[r²SCAN] CaSrHf2O6 (Pmm2): mean atomic volume = 13.9 Å^3/atom